gaseous Si(O)HBr, name: bromohydridooxosilicon by ωB97M-V//ωB97X-D3(BJ) (remark: the ion is at best metastable) -> positive-ion energy change on relaxing from the neutral's geometry -0.47 eV
gaseous SbCl3(PH3), name: trichloro(phosphine)antimony by ωB97M-V//ωB97X-D3(BJ) (remark: DFT may falsely share the charge between the ion's pieces) -> energy change of the cation on relaxation from the neutral geometry (cation consists of weakly bound fragments) -0.85 eV
gaseous Mo(NtBu)F2, name: (tert-butylimido)difluoromolybdenum by ωB97M-V//ωB97X-D3(BJ) -> positive-ion energy change on relaxing from the neutral's geometry -0.53 eV, anion relaxation energy (E_relaxed − E_neutral geometry) -0.07 eV
gaseous InO, name: indium monoxide by ωB97M-V//ωB97X-D3(BJ) -> energy change of the cation on relaxation from the neutral geometry (cation consists of weakly bound fragments) -0.15 eV, anion relaxation energy (E_relaxed − E_neutral geometry) -0.29 eV
gaseous Al(SiH3)2, name: bis(silyl)aluminium by ωB97M-V//ωB97X-D3(BJ) -> positive-ion energy change on relaxing from the neutral's geometry -0.87 eV, anion relaxation energy (E_relaxed − E_neutral geometry) -0.58 eV
gaseous WOBr3, name: tribromooxotungsten by ωB97M-V//ωB97X-D3(BJ) -> positive-ion energy change on relaxing from the neutral's geometry -0.38 eV, anion relaxation energy (E_relaxed − E_neutral geometry) -0.37 eV
gaseous HfI, name: hafnium monoiodide by ωB97M-V//ωB97X-D3(BJ) (remark: spin-contaminated) -> positive-ion energy change on relaxing from the neutral's geometry -0.07 eV
gaseous Hnacnac, name: N,N'-dimethyl-2,4-pentanediimine (enamine) by ωB97M-V//ωB97X-D3(BJ) -> positive-ion energy change on relaxing from the neutral's geometry -0.16 eV
gaseous Ir(NMe2)2, name: bis(dimethylamido)iridium by ωB97M-V//ωB97X-D3(BJ) (remark: a ground state's spin is unsure; spin-contaminated) -> positive-ion energy change on relaxing from the neutral's geometry -0.37 eV
gaseous SeO2F2, name: difluorodioxoselenium by ωB97M-V//ωB97X-D3(BJ) -> positive-ion energy change on relaxing from the neutral's geometry -0.56 eV, anion relaxation energy (E_relaxed − E_neutral geometry) -1.98 eV
gaseous AlCl2(OCH2CF3), name: dichloro(2,2,2-trifluoroethoxo)aluminium by ωB97M-V//ωB97X-D3(BJ) -> positive-ion energy change on relaxing from the neutral's geometry -0.63 eV
gaseous borazine by ωB97M-V//ωB97X-D3(BJ) -> positive-ion energy change on relaxing from the neutral's geometry -0.33 eV